NaMnCrF6 (P42nm) by r2SCAN+U → largest atomic moment 4.26 μB, magnetisation 0.82 T, lead of parallel spins over the best other order 2 meV per magnetic atom; vs measured: NaMnCrF6 (phase not stated): saturation moment per atom = 0.67 μB (4.2 K)
CsFeI4 (I-4) by r2SCAN+U+rVV10 → largest atomic moment 3.82 μB, magnetisation 0.00 T, lead of parallel spins over the best other order -14 meV per magnetic atom